Calculations on In5MnPt6 (Immm) with SevenNet-0 (machine-learned potential) (remark: doubtful: it relaxed to a cell whose proportions differ from the given one's by over 8%) yield a min. optical phonon freq. at Γ (imag. as negative) of 31.29 1/cm.

With PET-OMat-S (machine-learned potential), we obtain for cubic ReLi₃H₆ (Fm3̄m, no. 225) a min. optical phonon freq. at Γ (imag. as negative) of -417.6 1/cm.